Relaxed structures from a DFT study of interstitial H at the Ga core of the Lomer edge dislocation in GaAs (F-43m)

They can include metastable forms and reference structures, such as a clean host or a free molecule. Learned potentials proposed many of the starting structures, and made any amorphous part.

The defect in the dipole's cell (As280Ga280H, charge +1), relaxed in r2SCAN:
561
Lattice="19.9079 -20.1493 -2.0116 19.9108 20.1493 1.9971 0 0 16.0337" pbc="T T T"
Ga 19.945 -18.003 -0.007
As 22.039 -16.561 -0.007
As 18.07 -16.51 -0.007
Ga 24.433 -12.282 -0.009
Ga 20.441 -12.249 -0.008
Ga 16.547 -12.143 -0.006
Ga 12.632 -11.98 -0.005
As 26.512 -10.883 -0.01
As 18.533 -10.754 -0.007
As 22.454 -10.812 -0.009
As 10.615 -10.675 -0.004
As 14.639 -10.68 -0.006
Ga 8.619 -6.694 -0.003
Ga 12.612 -6.694 -0.005
Ga 16.508 -6.569 -0.006
Ga 20.376 -6.48 -0.008
Ga 24.383 -6.47 -0.01
Ga 28.47 -6.377 -0.011
Ga 32.581 -6.378 -0.012
As 10.615 -5.396 -0.004
As 6.724 -5.229 -0.003
As 14.507 -5.229 -0.005
As 18.362 -5.04 -0.007
As 22.323 -5.029 -0.009
As 26.359 -4.975 -0.01
As 34.691 -4.975 -0.012
As 30.525 -4.854 -0.011
Ga 9.047 -1.355 -0.004
Ga 12.183 -1.355 -0.004
Ga 5.479 -0.825 -0.002
Ga 15.752 -0.825 -0.006
Ga 1.514 -0.746 -0.001
H 10.616 -0.71 -0.005
Ga 19.718 -0.746 -0.007
Ga 23.738 -0.699 -0.009
Ga 37.313 -0.699 -0.014
Ga 27.823 -0.621 -0.01
Ga 33.228 -0.62 -0.012
As 19.549 -19.403 1.997
Ga 18.291 -15.095 1.997
Ga 22.256 -15.138 1.997
As 20.327 -13.671 1.997
As 24.345 -13.735 1.995
As 16.476 -13.518 1.999
Ga 18.535 -9.362 1.998
Ga 22.458 -9.368 1.995
Ga 26.503 -9.393 1.994
Ga 30.525 -9.399 1.993
Ga 10.616 -9.336 2
Ga 14.632 -9.338 2
As 8.603 -8.024 2.004
As 12.627 -8.023 2.003
As 16.58 -7.934 1.999
As 20.474 -7.901 1.997
As 24.466 -7.929 1.995
As 28.512 -7.874 1.994
Ga 10.616 -4.072 1.991
Ga 6.817 -3.877 2.004
Ga 14.415 -3.877 2.002
Ga 18.176 -3.632 1.999
Ga 22.139 -3.599 1.996
Ga 26.225 -3.52 1.994
Ga 34.826 -3.521 1.992
Ga 30.526 -3.361 1.993
As 5.106 -2.216 2.007
As 16.125 -2.216 2.002
As 20.057 -2.149 1.998
As 24.064 -2.118 1.996
As 36.987 -2.118 1.991
As 28.226 -2.023 1.994
As 32.825 -2.023 1.992
Ga 8.18 1.924 2.021
Ga 13.052 1.924 2.018
Ga 4.046 2.103 2.007
Ga 17.187 2.103 2.001
Ga 21.196 2.146 1.997
Ga 25.131 2.206 1.996
Ga 35.921 2.207 1.99
Ga 28.793 2.683 1.994
Ga 32.259 2.682 1.992
As 10.616 3.11 2
As 6.236 3.475 2.003
As 14.996 3.474 2
As 19.102 3.589 1.998
As 23.07 3.639 1.997
As 26.77 3.934 1.994
As 34.281 3.934 1.992
As 30.526 4.279 1.993
Ga 8.601 7.723 2.002
Ga 12.632 7.723 2
Ga 16.709 7.867 1.999
Ga 20.701 7.9 1.997
Ga 24.594 8.006 1.995
Ga 28.51 8.169 1.994
As 10.617 9.245 2
As 14.629 9.266 1.999
As 18.687 9.336 1.998
As 22.609 9.395 1.995
As 26.502 9.469 1.995
Ga 24.634 13.581 1.995
Ga 16.76 13.679 1.999
Ga 20.766 13.669 1.997
As 18.819 15.121 1.997
As 22.779 15.109 1.996
As 8.797 -2.55 2.056
As 12.435 -2.551 2.056
Ga 19.947 -18.002 4.001
As 22.041 -16.563 4
As 18.072 -16.511 4.001
Ga 24.433 -12.281 4
Ga 20.441 -12.248 4.001
Ga 16.547 -12.143 4.003
Ga 12.632 -11.979 4.004
As 26.512 -10.883 3.998
As 18.532 -10.753 4.002
As 22.454 -10.812 4
As 10.615 -10.674 4.006
As 14.639 -10.68 4.004
Ga 8.628 -6.681 4.006
Ga 12.603 -6.68 4.005
Ga 16.506 -6.567 4.003
Ga 20.375 -6.479 4.001
Ga 24.382 -6.469 3.999
Ga 28.47 -6.377 3.998
Ga 32.581 -6.378 3.997
As 10.615 -5.37 4.012
As 6.723 -5.228 4.01
As 14.508 -5.228 4.009
As 18.361 -5.04 4.003
As 22.323 -5.028 4.001
As 26.359 -4.975 3.998
As 34.691 -4.975 3.996
As 30.525 -4.854 3.997
Ga 9.4 -1.204 4.033
Ga 11.832 -1.205 4.033
Ga 5.537 -0.822 4.012
Ga 15.694 -0.822 4.007
Ga 1.531 -0.743 4.009
Ga 19.701 -0.743 4.002
Ga 23.733 -0.699 4
Ga 37.318 -0.699 3.995
Ga 27.822 -0.62 3.998
Ga 33.23 -0.62 3.996
As 7.735 0.536 4.012
As 13.496 0.536 4.008
As 3.669 0.698 4.009
As 17.562 0.698 4.002
As 21.591 0.746 4.001
As 25.625 0.818 4
As 35.427 0.819 3.994
As 29.283 1.345 3.998
As 31.769 1.346 3.997
Ga 10.616 4.641 4.009
Ga 6.402 4.918 4.009
Ga 14.831 4.917 4.006
Ga 18.886 5.011 4.003
Ga 22.851 5.054 4.001
Ga 26.68 5.306 3.999
Ga 34.373 5.306 3.996
Ga 30.526 5.578 3.997
As 8.582 6.216 4.005
As 12.651 6.216 4.004
As 16.796 6.414 4.003
As 20.814 6.478 4.002
As 24.665 6.631 3.999
As 28.516 6.837 3.998
As 32.536 6.838 3.997
Ga 14.64 10.756 4.004
Ga 18.684 10.781 4.002
Ga 22.607 10.788 4
Ga 26.51 10.81 4
As 16.676 12.219 4.003
As 20.667 12.248 4.001
As 24.561 12.215 4
As 12.63 12.275 4.004
Ga 22.967 16.517 4.002
Ga 19.004 16.55 4.002
As 21.085 18 4.002
As 19.551 -19.403 6.005
Ga 18.291 -15.095 6.005
Ga 22.257 -15.139 6.004
As 20.328 -13.671 6.005
As 24.346 -13.736 6.003
As 16.476 -13.519 6.007
Ga 18.533 -9.36 6.006
Ga 22.458 -9.367 6.004
Ga 26.502 -9.392 6.003
Ga 30.525 -9.399 6.001
Ga 10.616 -9.332 6.009
Ga 14.629 -9.334 6.007
As 8.605 -8.018 6.011
As 12.625 -8.017 6.009
As 16.579 -7.933 6.008
As 20.473 -7.9 6.005
As 24.466 -7.929 6.003
As 28.512 -7.874 6.002
Ga 10.615 -4.027 6.011
Ga 6.838 -3.859 6.01
Ga 14.393 -3.859 6.009
Ga 18.169 -3.626 6.006
Ga 22.136 -3.597 6.004
Ga 26.224 -3.52 6.002
Ga 34.827 -3.52 6
Ga 30.526 -3.36 6.001
As 8.791 -2.512 6.011
As 12.441 -2.513 6.011
As 5.114 -2.214 6.014
As 16.117 -2.213 6.009
As 20.054 -2.148 6.006
As 24.062 -2.117 6.004
As 36.989 -2.117 5.999
As 28.225 -2.022 6.002
As 32.826 -2.022 6
Ga 8.183 1.921 6.016
Ga 13.049 1.921 6.013
Ga 4.051 2.102 6.013
Ga 17.182 2.102 6.007
Ga 21.194 2.147 6.005
Ga 25.13 2.206 6.004
Ga 35.922 2.207 5.999
Ga 28.793 2.682 6.002
Ga 32.259 2.682 6.001
As 10.616 3.11 6.01
As 6.239 3.471 6.011
As 14.994 3.471 6.008
As 19.099 3.586 6.006
As 23.069 3.638 6.005
As 26.77 3.933 6.003
As 34.281 3.934 6
As 30.526 4.279 6.001
Ga 8.601 7.723 6.01
Ga 12.632 7.722 6.009
Ga 16.709 7.867 6.007
Ga 20.702 7.9 6.006
Ga 24.594 8.006 6.004
Ga 28.51 8.17 6.003
As 10.617 9.245 6.009
As 14.629 9.266 6.008
As 18.687 9.336 6.007
As 22.609 9.396 6.004
As 26.502 9.469 6.005
Ga 24.636 13.582 6.004
Ga 16.76 13.679 6.007
Ga 20.767 13.67 6.006
As 18.819 15.121 6.007
As 22.78 15.109 6.007
Ga 19.947 -18.002 8.009
As 22.041 -16.563 8.008
As 18.072 -16.511 8.009
Ga 24.433 -12.281 8.007
Ga 20.44 -12.248 8.008
Ga 16.546 -12.142 8.011
Ga 12.631 -11.978 8.012
As 26.512 -10.883 8.007
As 18.532 -10.753 8.01
As 22.454 -10.812 8.007
As 10.615 -10.673 8.013
As 14.638 -10.678 8.011
Ga 8.631 -6.675 8.014
Ga 12.6 -6.674 8.012
Ga 16.5 -6.562 8.011
Ga 20.373 -6.477 8.009
Ga 24.381 -6.469 8.007
Ga 28.47 -6.377 8.006
Ga 32.581 -6.377 8.005
As 10.615 -5.363 8.013
As 6.727 -5.221 8.014
As 14.504 -5.221 8.012
As 18.359 -5.038 8.01
As 22.321 -5.028 8.008
As 26.359 -4.975 8.007
As 34.692 -4.975 8.005
As 30.525 -4.854 8.006
Ga 9.399 -1.23 8.012
Ga 11.833 -1.23 8.013
Ga 5.547 -0.818 8.015
Ga 15.684 -0.817 8.01
Ga 1.535 -0.742 8.016
Ga 19.697 -0.742 8.009
Ga 23.731 -0.698 8.008
Ga 37.32 -0.698 8.003
Ga 27.821 -0.62 8.006
Ga 33.231 -0.62 8.004
As 7.747 0.532 8.014
As 13.484 0.532 8.011
As 3.672 0.697 8.016
As 17.559 0.698 8.009
As 21.589 0.746 8.009
As 25.624 0.818 8.008
As 35.428 0.819 8.003
As 29.282 1.345 8.006
As 31.769 1.345 8.005
Ga 10.616 4.641 8.013
Ga 6.402 4.915 8.014
Ga 14.831 4.915 8.011
Ga 18.885 5.01 8.01
Ga 22.851 5.053 8.009
Ga 26.68 5.306 8.007
Ga 34.373 5.306 8.005
Ga 30.526 5.578 8.006
As 8.582 6.216 8.013
As 12.651 6.216 8.012
As 16.795 6.413 8.011
As 20.814 6.477 8.01
As 24.665 6.63 8.008
As 28.516 6.837 8.007
As 32.536 6.838 8.005
Ga 14.64 10.757 8.012
Ga 18.685 10.782 8.011
Ga 22.609 10.789 8.009
Ga 26.513 10.815 8.008
As 16.676 12.22 8.012
As 20.668 12.249 8.01
As 24.563 12.217 8.009
As 12.63 12.275 8.012
Ga 22.973 16.522 8.01
Ga 19.006 16.552 8.011
As 21.088 18.001 8.01
As 19.549 -19.403 10.013
Ga 18.291 -15.095 10.013
Ga 22.256 -15.138 10.011
As 20.327 -13.671 10.012
As 24.345 -13.735 10.011
As 16.476 -13.518 10.014
Ga 18.533 -9.36 10.014
Ga 22.458 -9.367 10.012
Ga 26.502 -9.392 10.011
Ga 30.525 -9.399 10.009
Ga 10.615 -9.332 10.016
Ga 14.629 -9.334 10.015
As 8.605 -8.018 10.016
As 12.625 -8.017 10.014
As 16.579 -7.933 10.013
As 20.473 -7.901 10.013
As 24.466 -7.929 10.011
As 28.512 -7.874 10.01
Ga 10.615 -4.027 10.014
Ga 6.838 -3.859 10.017
Ga 14.393 -3.859 10.015
Ga 18.169 -3.626 10.013
Ga 22.136 -3.597 10.012
Ga 26.224 -3.52 10.011
Ga 34.827 -3.52 10.009
Ga 30.526 -3.36 10.01
As 8.791 -2.512 10.014
As 12.44 -2.513 10.014
As 5.114 -2.214 10.017
As 16.117 -2.213 10.012
As 20.054 -2.148 10.013
As 24.062 -2.117 10.012
As 36.989 -2.117 10.007
As 28.225 -2.022 10.011
As 32.826 -2.022 10.009
Ga 8.183 1.921 10.012
Ga 13.049 1.921 10.009
Ga 4.051 2.102 10.019
Ga 17.182 2.102 10.012
Ga 21.194 2.147 10.013
Ga 25.13 2.206 10.012
Ga 35.922 2.207 10.007
Ga 28.793 2.682 10.01
Ga 32.259 2.682 10.009
As 10.616 3.11 10.016
As 6.238 3.471 10.018
As 14.993 3.471 10.015
As 19.099 3.586 10.014
As 23.069 3.638 10.013
As 26.77 3.933 10.011
As 34.281 3.934 10.009
As 30.526 4.279 10.01
Ga 8.601 7.723 10.017
Ga 12.632 7.722 10.016
Ga 16.709 7.867 10.014
Ga 20.702 7.9 10.013
Ga 24.595 8.007 10.012
Ga 28.511 8.171 10.01
As 10.617 9.245 10.017
As 14.629 9.266 10.016
As 18.687 9.336 10.015
As 22.61 9.396 10.012
As 26.503 9.47 10.011
Ga 24.642 13.587 10.012
Ga 16.761 13.68 10.016
Ga 20.769 13.672 10.014
As 18.821 15.122 10.014
As 22.783 15.111 10.013
Ga 19.945 -18.003 12.017
As 22.039 -16.561 12.016
As 18.07 -16.51 12.017
Ga 24.433 -12.282 12.015
Ga 20.441 -12.249 12.017
Ga 16.547 -12.143 12.018
Ga 12.632 -11.979 12.02
As 26.512 -10.883 12.015
As 18.532 -10.753 12.018
As 22.454 -10.812 12.016
As 10.615 -10.674 12.02
As 14.639 -10.68 12.018
Ga 8.628 -6.681 12.021
Ga 12.603 -6.68 12.019
Ga 16.506 -6.568 12.018
Ga 20.375 -6.479 12.016
Ga 24.382 -6.469 12.015
Ga 28.47 -6.377 12.014
Ga 32.581 -6.378 12.013
As 10.615 -5.371 12.013
As 6.723 -5.228 12.016
As 14.508 -5.228 12.015
As 18.361 -5.04 12.016
As 22.323 -5.029 12.016
As 26.359 -4.975 12.015
As 34.691 -4.975 12.013
As 30.525 -4.854 12.014
Ga 9.4 -1.204 11.992
Ga 11.832 -1.205 11.993
Ga 5.537 -0.822 12.018
Ga 15.694 -0.822 12.014
Ga 1.531 -0.743 12.024
Ga 19.7 -0.743 12.017
Ga 23.733 -0.699 12.016
Ga 37.318 -0.699 12.011
Ga 27.822 -0.62 12.015
Ga 33.23 -0.62 12.013
As 7.735 0.536 12.017
As 13.496 0.536 12.014
As 3.669 0.698 12.023
As 17.562 0.698 12.017
As 21.59 0.746 12.017
As 25.625 0.818 12.017
As 35.427 0.819 12.011
As 29.283 1.345 12.014
As 31.769 1.345 12.013
Ga 10.616 4.641 12.017
Ga 6.402 4.918 12.02
Ga 14.831 4.917 12.017
Ga 18.886 5.011 12.017
Ga 22.851 5.054 12.017
Ga 26.68 5.306 12.015
Ga 34.372 5.306 12.012
Ga 30.526 5.578 12.014
As 8.582 6.216 12.022
As 12.651 6.216 12.021
As 16.796 6.414 12.019
As 20.815 6.478 12.017
As 24.665 6.631 12.015
As 28.516 6.837 12.014
As 32.536 6.838 12.013
Ga 14.64 10.756 12.02
Ga 18.684 10.781 12.019
Ga 22.609 10.789 12.016
Ga 26.512 10.814 12.015
As 16.676 12.22 12.019
As 20.668 12.248 12.017
As 24.562 12.216 12.014
As 12.63 12.275 12.021
Ga 22.973 16.522 12.016
Ga 19.006 16.552 12.018
As 21.088 18.001 12.017
As 19.539 -19.401 14.022
Ga 18.291 -15.095 14.022
Ga 22.256 -15.139 14.021
As 20.327 -13.671 14.021
As 24.346 -13.736 14.02
As 16.476 -13.518 14.023
Ga 18.534 -9.362 14.023
Ga 22.458 -9.368 14.02
Ga 26.503 -9.393 14.019
Ga 30.525 -9.399 14.018
Ga 10.616 -9.336 14.025
Ga 14.632 -9.338 14.022
As 8.603 -8.024 14.023
As 12.627 -8.023 14.021
As 16.58 -7.934 14.023
As 20.474 -7.901 14.021
As 24.466 -7.929 14.019
As 28.512 -7.874 14.019
Ga 10.616 -4.073 14.035
Ga 6.817 -3.877 14.023
Ga 14.415 -3.877 14.021
Ga 18.176 -3.632 14.02
Ga 22.139 -3.599 14.02
Ga 26.225 -3.52 14.019
Ga 34.826 -3.521 14.017
Ga 30.526 -3.361 14.018
As 8.797 -2.55 13.969
As 12.434 -2.551 13.969
As 5.107 -2.216 14.023
As 16.125 -2.216 14.018
As 20.057 -2.149 14.02
As 24.064 -2.118 14.02
As 36.987 -2.117 14.015
As 28.226 -2.023 14.019
As 32.825 -2.023 14.017
Ga 8.18 1.924 14.007
Ga 13.052 1.924 14.004
Ga 4.046 2.103 14.024
Ga 17.186 2.103 14.018
Ga 21.196 2.146 14.021
Ga 25.131 2.206 14.021
Ga 35.921 2.207 14.015
Ga 28.793 2.683 14.019
Ga 32.259 2.682 14.017
As 10.616 3.11 14.026
As 6.236 3.475 14.025
As 14.995 3.474 14.023
As 19.102 3.588 14.021
As 23.07 3.639 14.021
As 26.77 3.934 14.019
As 34.281 3.934 14.017
As 30.526 4.279 14.018
Ga 8.601 7.723 14.025
Ga 12.632 7.723 14.024
Ga 16.709 7.867 14.023
Ga 20.701 7.9 14.022
Ga 24.594 8.006 14.019
Ga 28.51 8.17 14.018
As 10.617 9.245 14.025
As 14.629 9.266 14.024
As 18.687 9.336 14.023
As 22.609 9.396 14.02
As 26.502 9.469 14.018
Ga 24.636 13.582 14.019
Ga 16.76 13.679 14.024
Ga 20.767 13.67 14.021
As 18.819 15.121 14.022
As 22.78 15.109 14.019
As 7.657 0.58 16.031
As 13.574 0.58 16.028
As 3.636 0.709 16.033
As 17.595 0.709 16.026
As 21.601 0.748 16.026
As 25.629 0.819 16.025
As 35.423 0.82 16.02
As 29.283 1.346 16.023
As 31.769 1.346 16.022
Ga 10.616 4.642 16.03
Ga 6.403 4.918 16.031
Ga 14.83 4.917 16.028
Ga 18.885 5.01 16.026
Ga 22.851 5.053 16.026
Ga 26.679 5.306 16.023
Ga 34.373 5.306 16.021
Ga 30.526 5.578 16.022
As 8.582 6.217 16.03
As 12.651 6.216 16.029
As 16.795 6.413 16.028
As 20.814 6.478 16.026
As 24.665 6.631 16.024
As 28.516 6.837 16.023
As 32.536 6.838 16.021
Ga 14.64 10.756 16.028
Ga 18.684 10.781 16.027
Ga 22.607 10.788 16.025
Ga 26.51 10.81 16.023
As 16.676 12.219 16.028
As 20.667 12.248 16.026
As 24.561 12.215 16.024
As 12.63 12.275 16.029
Ga 22.967 16.517 16.024
Ga 19.004 16.55 16.026
As 21.085 18 16.024
